Relaxed structures from a DFT study of the gas-phase insertion RhCl(PF3)2 + SiCl2 → Rh(SiCl3)(PF3)2

They can include metastable forms and fragments. Learned potentials proposed many of the starting structures.

A free molecule (3 Cl, 6 F, 2 P, 1 Rh and 1 Si atoms, singlet), relaxed in ωB97X-D3(BJ):
13
pbc="F F F"
Rh 0.624 0.66 -0.381
Cl -2.687 0.107 -1.455
Si -1.44 0.07 0.178
Cl -1.655 -1.775 1.022
Cl -2.255 1.41 1.506
F 2.621 0.813 2.035
P 1.087 0.952 1.753
F 0.557 -0.062 2.803
F 0.829 2.263 2.559
F 1.96 -1.166 -2.552
P 0.531 -0.73 -2.086
F -0.099 -2.138 -1.894
F -0.073 -0.405 -3.487

The reactants' complex (3 Cl, 6 F, 2 P, 1 Rh and 1 Si atoms, singlet), relaxed in ωB97X-D3(BJ):
13
pbc="F F F"
Rh 0.406 -0.094 0.435
Cl 1.245 1.516 2.022
F 1.711 2.138 -1.369
P 0.388 1.37 -1.102
F -0.558 2.584 -0.91
F 0.019 1.001 -2.569
F -0.514 -3.014 -0.345
P -0.292 -1.586 -0.908
F 0.563 -1.943 -2.157
F -1.66 -1.381 -1.618
Cl 0.531 -1.56 2.341
Si 0.012 0.316 3.562
Cl -1.851 0.653 2.619

A free molecule (3 Cl, 6 F, 2 P, 1 Rh and 1 Si atoms, singlet), relaxed in ωB97X-D3(BJ):
13
pbc="F F F"
Rh 0.486 0.143 -0.014
Cl 2.614 1.076 0.857
Si 0.814 0.974 2.044
Cl 0.346 2.85 2.658
Cl 1.207 -0.112 3.712
F -2.547 0.777 0.622
P -1.53 -0.354 0.27
F -1.907 -1.355 1.406
F -2.35 -1.025 -0.882
F 2.042 -0.438 -2.896
P 0.684 -0.56 -2.134
F 0.385 -2.061 -2.435
F -0.244 0.084 -3.208
